Calculated properties

compound & symmetry & functional & calculated band gap [eV] \\
\hline
Ca$_{3}$Zn$_{3}$S$_{5}$Se & P3m1 & B1WC & 2.6 \\
MgZnGe2O6 & R3 & HSE06@PBE & 4.9 \\